DFT results

compound  case  functional  remark  energy of the initial state relative to the neutral dangling bond alone, H2 in the gas and a hole at the valence edge of GaN [eV]  energy of the transition state relative to the neutral dangling bond alone, H2 in the gas and a hole at the valence edge of GaN [eV]
N3≡Ga• dangling bond near the SiO2/GaN(1-100) interface  0.7 Å into the GaN from interface 1, total charge +1, reaction: Ga-H + H on an anion → bare Ga + H2  r²SCAN  one path at one site in one model; the H2 is bound to the site; not checked against measurements  -2.41  -2.20